{"compound": "Al2GaPAs2", "space_group": "Imm2, No. 44", "method": "AM05", "remark": "doubtful: it includes the strain energy of another functional's geometry", "Ga3PAs2–Al3PAs2 mixing energy (Imm2 endmembers as reference) [meV/atom]": 6.512}